Simulation summary

Calculations on the reaction IrCp(CO)2* → Ir(CO)2* + (Cp)* on Ir(211) precovered with 5.5 H per nm² (1.82 nm² cell) with rev-vdW-DF2 (remark: the saddle is mainly another motion than the bond's breaking) yield a length of the breaking Ir-C bond in the transition state of 2.22 Å, an absolute value of the transition-state imaginary frequency, frozen slab of 64 1/cm, a net Bader charge of the adsorbate at the transition state of 0.15 e and a ZPE correction to the forward barrier of 0.00 eV.